Computed values

Within r2SCAN, Mo1 V8(101) (space group #139) (8.5 Å thick layer) is found to have a mean nearest-neighbour distance of 2.462 angstrom, a film thickness t from the outermost nuclear positions of 7.158 angstrom and a minimum atomic pair distance r$_{min}$ of 2.381 angstrom. Within HSE06, Ag substituting for Cu in CaNi3CuB (space group P6/mmm) (1 in 6) (remark: doubtful: it includes the strain energy of another functional's geometry) is found to have a substitution energy E$_{sub}$ of 0.17 eV. Within r2SCAN, Zr4InN (space group P2/m) (remark: doubtful: the average over energy may be far from the value at the Fermi level itself, and can even change the other way) is found to have a density of states within about 0.4 eV of the Fermi energy of 0.669 states/eV per atom. Within SCAN+rVV10, the (110) surface of Au4Al3 (space group I4/mmm) (4.9 Å film) (remark: doubtful: it includes the strain energy of another functional's geometry) is found to have a γ$_{surf}$ of 0.96 J m⁻².